compound & case & functional & remark & result \\
\hline
free-standing ZrO$_{2}$ slab (parent phase: polar orthorhombic Pca21, orientation: (001), cation layers: 6) & polarized along c, with F⁻ and H⁺ adsorbed on the positive and negative surfaces respectively, each at a coverage of 1 per 27 Å² & r2SCAN+rVV10 & not checked against measurements & mean d(M–O_2c) at the P⁻ surface 2.01 angstrom; average net Bader charge of O with 2 cation neighbors at the P− surface -1.24 e; mean d(M–O_3c) at the P⁻ surface 2.18 angstrom; average net Bader charge of O with 3 cation neighbors at the P− surface -1.35 e; average M–OH distance for OH bridging 2 metal centers on the P− side 2.19 angstrom; avg. Bader partial charge of OH (bound to 2 cations, negative polar surface) -0.68 e \\
amorphous In-Ga-Zn oxide (In:Ga:Zn = 1:3:2) & In atom (with a share of the trapped electrons; neighbours O at 2.07, 2.11, 2.14 and 2.50 Å; nearest metal Ga at 2.78 Å; 1.57 Å from the defect) at an O vacancy (charge 0; the missing O was bonded to 2 In and 1 Ga; nearest metals In at 1.6 Å, Ga at 1.9 Å, In at 2.0 Å, Ga at 3.2 Å and Ga at 3.2 Å) & r2SCAN ΔSCF & not checked against measurements; a learned potential made the glass & ΔBE(In 3d) relative to the In mean in the defect-free film -0.20 eV \\
wurtzite Al$_{0.75}$Sc$_{0.25}$N containing 8.33 at.% boron relative to total cations & stress-free, Al$_{32}$Sc$_{12}$B$_{4}$N$_{48}$ SQS supercell, one configuration, monodomain & r2SCAN+rVV10 & - & clamped-ion piezoelectric constant e33 -0.53 C/m²; internal-strain term of e33 2.78 C/m²; elastic stiffness coefficient C33, clamped-ion contribution 414 GPa \\
aqueous Si–N bond cleavage in Si(NH$_{2}$)F$_{2}$-NHSiH$_{3}$ (Si3N4 cluster model) by H2O with the assistance of H$_{3}$PO$_{4}$ & 1 M etchant, 3 more waters treated explicitly, associative channel & ωB97M-V/SMD//B3LYP-D4 & this method missed its lab check; the change with temperature is unreliable; probably overstates the barrier, as another protonated group would leave first; ωB97M-V's Si-N barriers are far below those from measured etch rates & free energy of activation ΔG$_{act}$ (80 °C, max. rise from reactants or any prior minimum) 61.7 kJ mol⁻¹; log₁₀(k$_{TST}$/s⁻¹) per bond (80 °C, [etchant] = 1 M) 3.7; free energy of activation ΔG$_{act}$ (160 °C, max. rise from reactants or any prior minimum) 68.3 kJ mol⁻¹; log₁₀(k$_{TST}$/s⁻¹) per bond (160 °C, [etchant] = 1 M) 4.7 \\
one Pt atom on freestanding graphene with a single C vacancy surrounded by 3 substitutional N atoms in place of its rim atoms & transition-state structure for through-plane migration across the sheet & r2SCAN+rVV10 & the spin state depends on the k-mesh & Hirshfeld moment on Pt 0.08 μB; total magnetization 0 μB \\
hydrogenated amorphous silicon carbonitride (SiCN:H) with 39% H (modelled as Si36N22C28H54) & one H2O molecule & r2SCAN+rVV10 & not checked against measurements; the glass is a bond-switching model; for the intact gas, which may also react with the glass & solution energy at the most stable site (relative to the free gas, negative if bound, median of 5 cells) -0.61 eV; solution energy E$_{sol}$ including ZPE at the lowest-energy site (vs. the free gas, negative = bound, median of 5 cells) -0.51 eV \\
reaction Ir(acac)3* → Ir(acac)2* + acac* on Al/Ir-terminated IrAl(110) & acac: acetylacetonate & r2SCAN+rVV10//rev-vdW-DF2 & the same calculation in rev-vdW-DF2 missed its lab check; DFT didn't follow the whole path & reaction barrier measured from the adsorbed reactant 0.87 eV; E$_{TS}$ − E(gas-phase reactant) -0.69 eV \\
rubidium–indium neutral-atom pair in isolation & lowest potential curve found, separated-atom asymptote set to zero & scalar-relativistic r2SCAN & not checked against measurements & interatomic potential energy U(r) at r = 0.7 Å 916.7 eV; interatomic potential energy U(r) at r = 0.8 Å 558.1 eV; interatomic potential energy U(r) at r = 0.9 Å 343.0 eV; interatomic potential energy U(r) at r = 1 Å 217.6 eV; interatomic potential energy U(r) at r = 1.1 Å 143.0 eV; interatomic potential energy U(r) at r = 1.2 Å 96.55 eV \\